Simulation summary

- ZrCp(NMe2)3 adsorbed on 4H-SiC(0001), with one H on each top Si atom, coverage 1.02 per nm², intact: r²SCAN+rVV10 (remark: not checked against measurements) adsorption energy (negative if bound) -0.61 eV
- Al on Ta's site in amorphous Ta75Si25, mean over sites: PBEsol on r²SCAN geometries (remark: not checked against measurements; a learned potential made the glass) E_f of the substitutional defect relative to bulk Al and bulk Ta -0.05 eV
- F/NH-terminated amorphous Si3N4 (4.3 F nm⁻², 4.3 NH nm⁻²), reaction N-H* + MoCl5 → N-MoCl4* + HCl, 1.16 nm² cell, gas at 10 Pa: transition-state theory on rev-vdW-DF2//r²SCAN+rVV10 (remark: this method missed its lab check on sticking probabilities; its edge-sharing tetrahedra may be unusually reactive; one patch of a glass that a learned potential made; the slab has a lower form) log10 of the net rate per site in s⁻¹ at 150 °C, ignoring competing reactions -0.6, log10 of the net rate per site in s⁻¹ at 250 °C, ignoring competing reactions -0.6, log10 of the net rate per site in s⁻¹ at 350 °C, ignoring competing reactions -0.6, log10 of the net rate per site in s⁻¹ at 450 °C, ignoring competing reactions -0.6
- amorphous In-Ga-Zn-O (In:Ga:Zn = 2:1:1), O atom (bonded to 2 In and 1 Ga at 1.92 to 2.11 Å), defect-free, quenched sample 4: r²SCAN with semicore states (remark: such values missed their lab check; a learned potential made the glass) ¹⁷O C_Q 4.63 MHz
- 2,2,6,6-tetramethyl-3,5-heptanedione (enol) adsorbed on Si(100)-(2×1), with one Cl on each dimer atom, coverage 0.42 per nm², intact: r²SCAN+rVV10 (remark: not checked against measurements) adsorption energy (negative if bound) -0.54 eV
- monoclinic HfO2, complex of a La-on-Hf substitution and a H interstitial, charge +1, spin 1/2, about C1 symmetry, nucleus: O with 1 O at 2.09 Å and 4 Hf at 2.20 to 2.47 Å, 2.09 Å from the atom with the most spin: HSE06 l = 1 component of the spin population in the atom's PAW sphere 0.389 electrons
- monoclinic ZrO2 (space group P21/c), N on O's site, charge +2, spin 1/2, on the O site with 3 Zr at a mean 2.09 Å, about C1 symmetry, nucleus: Zr with 6 O at 2.06 to 2.27 Å and 1 N at 2.26 Å, 2.26 Å from the atom with the most spin: PBEsol on HSE06 geometries (remark: the isotropic part lacks core polarization) ⁹¹Zr anisotropic hyperfine coupling constant b (A∥ = a + 2b) 0.54 MHz
- amorphous SiO2 with 4.1 OH per nm², reaction O-H* + Mo(PhEt)2 → O-Mo(PhEt)(PhEt·H)* (Mo(PhEt)2 = bis(ethylbenzene)molybdenum) at a full inhibitor layer of acetic acid (bound by AcOH + OH* → C2H3O2* + H2O; 3.4 per nm²), less one molecule per cell,, 1.45 nm² cell, gas at 10 Pa: transition-state theory on optB88-vdW//r²SCAN+rVV10 (remark: not checked against measurements; a structure isn't fully relaxed; an unconfirmed saddle; one patch of a glass that a learned potential made; the product can fall back, so it assumes a further step that takes 1 s; the slab has a lower form; with estimated vibrations) log10 of the net rate per site in s⁻¹ at 150 °C, ignoring competing reactions -19.4, log10 of the net rate per site in s⁻¹ at 250 °C, ignoring competing reactions -18.7, log10 of the net rate per site in s⁻¹ at 350 °C, ignoring competing reactions -18.2
- gaseous Sn(tBu)(NMe2)2, name: (tert-butyl)bis(dimethylamido)tin: binary-encounter-Bethe (BEB) theory on Hartree-Fock orbitals with an ωB97M-V threshold (remark: not checked against measurements) maximum total ionisation cross section by electron impact 30.2 Å², E(σ_max) for electron-impact ionization 73 eV
- amorphous InGaZnO4 of low density (5.53 g/cm³), In atom (with a share of the trapped electrons; neighbours O at 2.13, 2.17, 2.21 and 2.27 Å; nearest metal In at 2.76 Å; 2.05 Å from the defect) at an O vacancy (charge 0; the missing O was bonded to 4 In; nearest metals In at 2.0 Å, In at 2.1 Å, In at 2.5 Å, In at 2.5 Å and Ga at 3.5 Å): r2SCAN (remark: a learned potential made the glass) additional s electron count in the atom's sphere compared with its defect-free value 0.11
- cleavage of the In–P bond by aqueous HF2⁻ in the In(OH)2(H2O)-PH2 cluster model of InP, 3 further explicit waters, etchant at 1 mol/L, a path on which the metal first binds the new group: B3LYP-D4/C-PCM (remark: this method missed its lab check; the metal has fewer neighbors than in many solids, so may react far more easily than its film; the metal may hold too few waters; ωB97M-V's barriers on metals are below measured ones) Gibbs free energy increase at 25 °C between the two points that define the ωB97M-V barrier 73.1 kJ/mol
- bare copper(111), reaction Ru(dmbd)(CO)3 → Ru(dmbd)(CO)2* + CO* (Ru(dmbd)(CO)3 = tricarbonyl(2,3-dimethylbutadiene)ruthenium) at a full inhibitor layer of acetylacetone (enol) (bound by Hacac → C5H7O2* + ½ H2; 2.7 per nm²), 1.48 nm² cell, gas at 10 Pa: transition-state theory on rev-vdW-DF2//r²SCAN+rVV10 (remark: not checked against measurements; the inhibitors move aside, over an unknown barrier; with estimated vibrations) k_B T² d ln k/dT for the reaction from the adsorbed state at 250 °C 1.42 eV, log10 of the rate constant from the adsorbed state in s⁻¹ at 250 °C -2.6, common logarithm of the rate coefficient for the reverse process (per second) at 250 °C 11.8, log10 of the forward rate per site in s⁻¹ at 250 °C, ignoring the reverse reaction -13.6
- SiH2Cl2 on a single free h-BN sheet, coverage 0.74 per nm², intact: r²SCAN+rVV10 (remark: not checked against measurements) adsorption energy (negative if bound) -0.31 eV
- Au adatom defect in free-standing monolayer GaTe: dielectric-dependent range-separated hybrid r²SCAN stable charge state at midgap Fermi level 0.00 e, most positive thermodynamically stable charge 1 e, most negative thermodynamically stable charge -1 e
- monoclinic Hf0.5Zr0.5O2, space group P21/c, doped with antimony (6.25% of cation sites) and containing 1.56% compensating oxygen vacancies, stress-free, one quasi-random Hf15Zr15Sb2O63 cell: PBEsol (remark: not checked against measurements) smallest of the three pseudocubic lattice parameters 5.123 Å, intermediate axis length of the pseudocubic unit cell 5.218 Å, pseudocubic long-axis length 5.295 Å
- the gas-phase dissociative ionization e⁻ + Ni(CO)(PF3) → Ni(CO)⁺ + PF3 + 2 e⁻: B2GP-PLYP-D3(BJ)//ωB97X-D3(BJ) (remark: not checked against measurements) thermodynamic energy threshold E_thr at 0 K 10.43 eV
- Ta/Ni(111) (single adatom): r²SCAN+rVV10 (remark: this method missed its lab check on barriers) ΔE_hop, easy direction 0.134 eV
- fragmentation of a free FeCl molecule into atomic iron and the Cl⁻ anion upon electron capture: PBE0-D3(BJ)//ωB97X-D3(BJ) (remark: not checked against measurements; a ground state's spin is unsure) thermodynamic energy threshold E_thr at 0 K 0.17 eV
- MoSi2 (space group I4/mmm), free-standing 0.47 nm diameter [110] nanowire, 6 atoms per repeat, as Mo2Si4, 300 K, current along the wire: RPBE on rescaled r²SCAN geometries (remark: not checked against measurements; partly reconstructed from the ideal cut; functionals differ widely on its moments; its moments gain little, and may vanish with more k-points; very sensitive to the Fermi level) ballistic conductance 1.77 G₀, ballistic conductance normalised to cross-sectional area 0.762 ×10¹⁵ S/m², specific ballistic conductance (G/A) divided by its bulk value 6.58, (σ/τ)/(σ/τ)_bulk at equal constant τ 5.17
- Gd-substituted wurtzite AlN (8.33% cation-site substitution), (0001) film at 0% biaxial strain, one quasi-random Al44Gd4N48 cell, uniform polarization reversal through the layered hexagonal structure: r²SCAN+rVV10 (remark: 4f levels left out) volume per cation site (TS) 19.83 Å^3, c/a ratio at the saddle point 1.439, calculated E_g (at the transition state) 2.90 eV
- hexagonal CdSe, Ti-on-Cd substitution, in the growth that favours it most, with chemical potentials relative to the elements of -1.28 eV for Ti and 0 eV for Cd: r²SCAN+rVV10 with HSE06 band edges (remark: not checked against measurements) defect formation energy at the valence band maximum (q = +2) -1.17 eV, defect formation energy at the valence band maximum (q = +1) -0.38 eV, defect formation energy at the valence band maximum (q = 0) 1.13 eV, ΔH_f (E_F = E_VBM + E_g/2) 0.42 eV
- Pt2Al3 (space group P-3m1), off-center Cl on Al's site, the 2d Al site: PBEsol (remark: not checked against measurements) relative formation energy of Cl (most stable site = 0) under extreme Pt-rich conditions, at which a native defect forms at no energy cost 0.00 eV, relative formation energy of Cl (most stable site = 0) under extreme Al-rich conditions, at which a native defect forms at no energy cost 3.49 eV, formation energy relative to the most stable Cl site, at the midpoint of the chemical potential range 1.61 eV
- gaseous TiF4(SMe2)⁻, doublet, anion of: (dimethyl sulfide)tetrafluorotitanium: ωB97X-D3(BJ) Hirshfeld charge q(Ti) 0.37 e, least positive Hirshfeld charge at a single F center -0.38 e, most positive fluorine Hirshfeld atomic charge -0.35 e, Hirshfeld charge on the dimethyl sulfide ligand 0.06 e, unpaired spin population on titanium from Hirshfeld analysis 0.90, lowest Hirshfeld spin population on a single F atom 0.01
- wurtzite AlN co-doped with Mg (33.3% of cation sites) and Ta (16.7% of cation sites), stress-free, one quasi-random Al24Mg16Ta8N48 cell, uniform polarization reversal through the layered hexagonal structure: r2SCAN (remark: the same calculation in r2SCAN+rVV10 missed its lab check; real films switch at far lower fields) E_c (intrinsic, max. path slope, forward) 5.7 MV/cm, intrinsic coercive field from the maximum slope of the switching path, backward 7.2 MV/cm